{"compound": "Ir2S3", "space_group": "Pbcn", "method": "r2SCAN", "E_form [eV per atom]": -0.51, "lab value": "formation enthalpy = -234 kJ/mol"}
{"compound": "RbNb3O2N4", "space_group": "C2/m", "method": "r²SCAN+rVV10", "E_form [eV per atom]": -1.63}